Computed values

C (space group Fd-3m), N on C's site next to N on C's site, charge +1, spin 1/2, about D3d symmetry, nucleus: C with 4 C at 1.53 to 1.54 Å, 3.74 Å from the atom with the most spin, mean of 6 alike by PBEsol on HSE06 geometries -> carbon-13 contact hyperfine coupling 4.71 MHz, dipolar part of the ¹³C hyperfine interaction, (A∥ − A_iso)/2 0.73 MHz, local spin population from Voronoi analysis 0.005 electrons
4H-SiC, Ga-Mg pair (Ga_Si–Mg_Si), 4H polytype, charge -1, spin 1, on the hexagonal site of Si and the quasi-cubic site of Si, about C1 symmetry, nucleus: C with 2 Si at 1.81 to 1.82 Å, 1 Ga at 1.98 Å and 1 Mg at 2.11 Å, with the most spin by r²SCAN on HSE06 geometries (remark: the ground state is unsure; in a test radical the isotropic part was over 25% off the all-electron value) -> carbon-13 contact hyperfine coupling 42.5 MHz, dipolar part of the ¹³C hyperfine interaction, (A∥ − A_iso)/2 25.9 MHz